Computed values

DFT-PBEsol gives Ca₂HfZrSbP₃ (Pm) (-0.5% biaxial strain in the (001) plane) a density of states within about 0.2 eV of the Fermi level of 0.201 states/eV per atom, an energy relative to the unstrained cell of 0.454 meV/atom and a mean in-plane stress, positive in tension of -0.634 GPa.

DFT-PBEsol predicts that Cr3Si (Pm-3n) (-3% biaxial strain in the (111) plane) has a density of states within about 0.2 eV of the Fermi level of 0.632 states/eV per atom, an energy relative to the unstrained cell of 34.93 meV/atom and a mean in-plane stress, positive in tension of -17.60 GPa.

DFT-PBEsol predicts that Ca₂Ga₄Se₇S (Pm) has a mean electron mass of 0.36 m_e.

DFT-HSE06 gives Rb₂PdF₆ (P-3m1) (on the lattice of K2PdF6) a computed band gap of 4.6 eV.

DFT-HSE06 predicts that WO₃ (P-42₁m) (+1.5% biaxial strain in the (001) plane) has a lowest optical phonon at the zone centre (negative if imaginary) of 60.59 cm⁻¹.

MACE-MPA-0 (machine-learned potential) predicts that Lu3Ni2Au (P4/mmm) (remark: without LO-TO splitting) has a top optical phonon of 114 cm-1.

revTPSS predicts that MgHfPtZn (F-43m) has an energy of formation of -0.6 eV/atom.

DFT-r2SCAN gives Ba₂MgRh (R3m) a resistivity times mean free path, ρλ (in the basal plane) of 21.53 10⁻¹⁶ Ω m² and a resistivity times mean free path, ρλ (along c) of 22.96 10⁻¹⁶ Ω m².